1. hydroxylated (111) surface of bixbyite-type In2O3, bearing 3.4 bridging OH groups per square nanometre, reaction OH* + tBuOH → OtBu* + H2O (surface group's replacement), 1.78 nm² slab cell: rev-vdW-DF2//r²SCAN+rVV10 (remark: not checked against measurements) adsorption energy before reaction (negative if bound) -1.14 eV
2. OH-terminated amorphous SiO2 (4.1 OH nm⁻²), reaction O-H* + O-B(NMe2)2* → (O)2B(NMe2)* + HNMe2 (later ligand exchange; following O-H* + B(NMe2)3 → O-B(NMe2)2* + HNMe2; the grafted B is bonded to one O of the surface), periodic cell with a 1.45 nm² cross section: HSE06-D3(BJ)//r²SCAN+rVV10 (remark: one patch of a glass that a learned potential made) lowest unoccupied level of the slab (after the step, with any gaseous product gone, relative to vacuum) -1.66 eV
3. rutile TiO2 with 1 Ti replaced by Be and 2 by Sb in a supercell of 16 formula units, lowest in energy of the arrangements tried, relaxed to σij = 0, P1 space group, indexed on the ideal rutile cell with a ≤ b: PBEsol (remark: not checked against measurements; the rutile cell is partly reconstructed; the rutile cell can't hold a distortion that may lower it; the cell is polar, so this may be a frozen ferroelectric's response; undoped rutile TiO2 comes out much too soft; includes local shifts around the defects) ionic polarization from formal charges 9.9 μC/cm²
4. TiC (titanium monocarbide) in Fm-3m, Rh incorporated on the C sublattice: r2SCAN Bader charge of Rh -0.90 e, magnetic moment of Rh 0 μB, relaxation volume 14.8 Å³, shortest Rh-Ti distance 2.21 Å, shortest Rh-C distance 2.43 Å
5. P on Ta's site in amorphous Ru50Ta50, mean over sites: RPBE on r²SCAN geometries (remark: not checked against measurements; a learned potential made the glass; only 2 sites gave a value) substitution energy (against bulk P and bulk Ta) 0.06 eV
6. α-tellurium dioxide in P41212, Pt incorporated on the Te sublattice, under the most favourable growth conditions for the dopant, Δμ_Pt = 0 eV and Δμ_Te = -0.97 eV relative to the elemental phases: r²SCAN with HSE06 band edges (remark: not checked against measurements) formation energy with Fermi level at valence band top (charge +1) 1.93 eV, formation energy with Fermi level at valence band top (charge 0) 2.82 eV, formation energy with Fermi level at valence band top (charge -1) 4.24 eV, formation energy with Fermi level at valence band top (charge -2) 6.05 eV, formation energy with Fermi level at valence band top (charge -3) 9.79 eV, formation energy with Fermi level in mid gap 1.89 eV
7. the reaction HfH(NH2)(Cp)* → Hf(NH2)(Cp)* + H* on Hf/N-terminated HfN(100): r²SCAN+rVV10//rev-vdW-DF2 (remark: the same calculation in rev-vdW-DF2 missed its lab check) activation barrier from the adsorbed reactant 1.01 eV
8. CH3 adsorbed on Si-terminated IrSi(011) (axes b < a < c) precovered with 4.4 PF3 per nm², simulation cell of 1.57 nm² in the surface plane: rev-vdW-DF2 shortest bond from adsorbate C to surface Si 1.89 Å, longest C-H bond length within the adsorbate 1.10 Å
9. InAlP2 in space group P-4m2 doped to 3.4×10²⁰ cm⁻³ with Si on the P sublattice (1.56% of sites), ordered alloy, periodic dopants in charge state q = 0, undoped lattice parameters from r2SCAN, w/o SOC: r2SCAN (remark: not checked against measurements) energy of the conduction valley at 0.21 of the way from Γ to Z relative to the band edge (undoped host) 0.133 eV, change on doping in the energy of the conduction valley at 0.21 of the way from Γ to Z relative to the band edge 0.002 eV, energy of the conduction valley at R relative to the band edge (undoped host) 0.264 eV, change on doping in the energy of the conduction valley at R relative to the band edge 0.002 eV
10. silicon vacancy near the interface of HfO2/SiO2 on the (001) surface of Si, in Si, 4.4 Å from interface 1 (upper Si(001) face in contact with SiO2), site coordinated by 4 Si: HSE06 (remark: one site in one model; shallow levels aren't counted; the defect moves or rebonds away from this site; a nearby site is lower; a lower state of another sort isn't counted; a broken-symmetry spin state) stable charge with the Fermi level at the VBM of Si 2 e, stable charge with the Fermi level at the CBM of Si -2 e
11. the reaction CH3N(CH3)CH2C(CH2)O* → CH3N(CH3)CHC(CH2)O* + H* on Ni/Si-terminated NiSi(010) (axes b < a < c): optB88-vdW//rev-vdW-DF2 (remark: the same calculation in rev-vdW-DF2 missed its lab check) activation barrier from the adsorbed reactant 0.70 eV
12. hydroxylated MgO(111), with 13.1 bridging OH per nm², reaction O-H* + O-Mg(EtCp)* → (O)2Mg* + EtCpH (later ligand exchange; following O-H* + Mg(EtCp)2 → O-Mg(EtCp)* + EtCpH; the grafted Mg is bonded to one O and two OH of the surface), periodic cell with a 0.91 nm² cross section: HSE06-D3(BJ)//r²SCAN+rVV10 (remark: r2SCAN+rVV10 missed its lab check on barriers; no saddle was found) activation barrier 2.96 eV
13. a single Os adatom on Ru(10-10): PBEsol (remark: the same calculation in r2SCAN+rVV10 missed its lab check on barriers; functionals disagree on its spin) hopping diffusion barrier in the easiest direction 0.608 eV, hopping diffusion barrier in the second easiest direction 1.363 eV, barrier for exchange with a surface atom 1.730 eV
14. wurtzite BeO in P63mc, F on O's site next to Li on Be's site, in its lowest form at each charge: HSEsol (remark: the pair may not be bound; not checked against measurements) lowest principal value of the elastic dipole (positive if it expands the crystal) (charge -2, Fermi level at the valence band top) 14.4 eV, middle principal value of the elastic dipole (positive if it expands the crystal) (charge -2, Fermi level at the valence band top) 19.0 eV, highest principal value of the elastic dipole (positive if it expands the crystal) (charge -2, Fermi level at the valence band top) 28.3 eV
15. alpha-Al2O3 in R-3c, La on Al's site next to Zr on Al's site, charge -1, spin 1, about C1 symmetry, nucleus: O with 2 Al at 1.73 to 1.82 Å, 1 Zr at 2.09 Å and 1 La at 2.40 Å, 2.09 Å from the atom with the most spin: r²SCAN on HSE06 geometries (remark: in a test radical the isotropic part was over 25% off the all-electron value) isotropic ¹⁷O hyperfine coupling a -0.59 MHz, axial ¹⁷O hyperfine coupling b (A∥ = a + 2b) 1.47 MHz
16. pristine Ti(0001), ordered monolayer of the amine C8H19N (R-NH2 → RNH2*, R = octyl), packing density 3.85 molecules/nm², 2 per supercell: BEEF-vdW on rev-vdW-DF2 geometries (remark: not checked against measurements; r2SCAN+rVV10's magnetism here may be an artefact) work function of the uncoated surface 4.53 eV
17. non-crystalline In-Ga oxide of metal composition In:Ga = 1:1, O atom (bonded to 3 In at 2.05 to 2.12 Å), defect-free, melt-quenched sample 5: LAK on r²SCAN geometries (remark: such values missed their lab check; a learned potential made the glass) quadrupole coupling C_Q of ¹⁷O 4.20 MHz
18. 2H-molybdenum diselenide, Ag incorporated on the Mo sublattice: HSE06 (remark: a charge may not be stable) lowest stable charge -2 e
19. reaction Cu(Me-amd)* → Cu(CH3NC(CH3)NCH2)* + H* on Al-terminated θ-CuAl2(001) precovered with 2.2 Me-amd per nm², 1.83 nm² cell, Me-amd: N,N'-dimethylacetamidinate: r²SCAN+rVV10//rev-vdW-DF2 (remark: the same calculation in rev-vdW-DF2 missed its lab check on clean surfaces' barriers; the layer has a lower arrangement that the search missed; the surface itself rearranges; the layer rearranges into a higher form than its reference, and a lower one may exist; the clean surface was searched harder than the layer; the clean surface's cell may differ in width) energy of the transition state less that on the clean surface, both relative to the gas 1.54 eV
20. 5L MoS2 with AbA/CaC/BcB/AbA/BaB stacking, stacking written from the bottom layer up, anion sites capitalized: rev-vdW-DF2 (remark: not checked against measurements; this method probably binds layers somewhat too strongly) interlayer binding energy (per interface) 22.69 meV/Å²
21. gas-phase reaction AlH(CH3)F + HF → AlHF2 + CH4: CCSD(T)//ωB97X-D3(BJ) reaction enthalpy at 298 K -185.8 kJ/mol
22. m-hafnium dioxide, C incorporated on the O sublattice complexed with Zr incorporated on the Hf sublattice, charge +1, spin 1/2, on the O site with 3 Hf at a mean 2.08 Å, about C1 symmetry, nucleus: Hf with 6 O at 2.07 to 2.25 Å and 1 C at 2.21 Å, 2.21 Å from the atom with the most spin: r²SCAN on HSE06 geometries (remark: the isotropic part lacks core polarization) isotropic ¹⁷⁷Hf hyperfine coupling a -18.9 MHz, axial ¹⁷⁷Hf hyperfine coupling b (A∥ = a + 2b) 1.50 MHz
23. a Ge dangling bond (backed by two Ge and one O) with added SH near the interface of HfO2 on Ge(001), 0.3 Å into the Ge from interface 2, the lower (001) face of Ge against HfO2: HSE06 (remark: one site in one model) net spin moment (charge state 0) 0.00 μB
24. Mo (molybdenum) in Im-3m, Mg_Mo-N_i pair, 108 atoms in the defect-free supercell: r2SCAN (remark: not checked against measurements; the interaction reaches far, so further shells and periodic images may matter; only an order of magnitude, with no vibrational entropy) log10 of the equilibrium pairing constant (the pairs' concentration over the product of the lone atoms', all per host atom, in dilute solution at 100 °C) 10.0, log10 of the equilibrium pairing constant (the pairs' concentration over the product of the lone atoms', all per host atom, in dilute solution at 400 °C) 5.7
25. ZrSiO4 in I41/amd, F on O's site next to F on O's site, charge +1, spin 1/2, about C2 symmetry: DD-PBE0 on HSE06 geometries (remark: this charge is never the stable one) net spin on all the F atoms 0.08 electrons, net spin on all the O atoms 0.15 electrons, net spin on all the Si atoms 0.01 electrons, net spin on all the Zr atoms 0.76 electrons
26. gas-phase elimination of N,N'-dimethylacetamidine from Rh(Me-amd)(CO)2 + CH3SH, forming Rh(CH3S)(CO)2, HMe-amd: N,N'-dimethylacetamidine, Me-amd: N,N'-dimethylacetamidinate: r²SCAN-D4//ωB97X-D3(BJ) (remark: the same calculation in ωB97M-V missed its lab check on transition metals' reaction enthalpies) reaction enthalpy at 298 K 53.3 kJ/mol
27. CHCHCHCHCHCH* dissociation to CHCHCHCHCHC* + H* at the (111) surface of platinum: optB88-vdW//rev-vdW-DF2 (remark: the same calculation in rev-vdW-DF2 missed its lab check) activation barrier from the adsorbed reactant 0.82 eV
28. Si(OH)3-Si(OH)3 + HF reaction in water (Si–Si cleavage, cluster model of Si), with 3 extra explicit water molecules and 1 M etchant, via an associative route: B3LYP-D4/C-PCM (remark: this method missed its lab check) Gibbs energy rise at 25 °C (between the two points that set ωB97M-V's barrier) 91.4 kJ/mol
29. Si (silicon) in Fd-3m, Se_Si at the perfect screw dislocation, Burgers vector 1/2⟨110⟩, line along ⟨110⟩, core structure: glide set, reconstructed with a double period, one defect per 15.4 Å of line: HSE06 on r²SCAN geometries (remark: the same calculation in r2SCAN missed its lab check; the clean core has a lower form, which was corrected for) binding energy to the dislocation (positive if they attract, Fermi level 0.22 eV above the valence band) 0.71 eV, binding energy to the dislocation (positive if they attract, Fermi level 0.95 eV above the valence band) 1.35 eV
30. bilayer of BiTeI (I-Bi-Te from the bottom) on BiTeI (Te-Bi-I from the bottom) in AbC AbC stacking, stacking written from the bottom layer up, anion sites capitalized: rev-vdW-DF2 (remark: not checked against measurements; sensitive to the choice of valence shells) interlayer spacing between the facing atomic planes 3.272 Å
31. Mg grain boundary diffusion along the Σ9 (221)[1-10] symmetric tilt boundary in fcc Al: PBEsol (remark: the same calculation in r2SCAN missed its lab check) migration barrier of the pair of substitutional Mg and a vacancy on Al sites (along [11-4]) 0.87 eV, migration barrier of the Mg interstitial or interstitialcy (along [1-10]) 0.46 eV, migration barrier of the Mg interstitial or interstitialcy (along [11-4]) 0.80 eV
32. 1.5×10²¹ cm⁻³ Tl-doped Si3Ge (P-4m2 host, Si-site dopant fraction 4.17%), ordered alloy, periodic neutral dopants, 2Si+2Ge neighbor site, undoped r2SCAN lattice parameters, site sym. mm2, w/o SOC: HSE06 on r²SCAN geometries (remark: not checked against measurements; another form is close in energy, and other methods may prefer it) shift on doping of the fourth-lowest level into which the valence band edge splits 0.404 eV, spectral weight of the fourth-lowest level into which the valence band edge splits 39 %